First-principles data

r²SCAN gives RhSi on Si(001), with segregated Te an interfacial energy γ of 1.36 J/m^2.
r2SCAN+rVV10 predicts that cubic SrHg(100)/cubic vanadium nitride (100) has an interface separation energy of 1.29 J/m^2, a minimum interfacial distance of 2.66 Å and a contact potential V<sub>c</sub> of -0.79 eV.